Computed values

- Ta2NbCo9 (R-3m), (0001) surface, 18.5 Å film: MACE-MPA-0 (machine-learned potential) surface energy 2.55 J/m²
- CaNi2P2O8 (R-3), Na substituting for Ca, 1 in 4: PBEsol (remark: doubtful) net spin moment of the cell 0.003 μB, largest spin moment on one atom 1.566 μB
- CuAgHgSiS4 (I-4): PET-OMAD-S (machine-learned potential) transverse speed of sound in a polycrystal 2.034 km/s, elastic Debye temperature 250.8 K
- MnIr3 (Pm-3m), (111) surface, 8.7 Å film: MACE-MPA-0 (machine-learned potential) surface energy 2.33 J/m²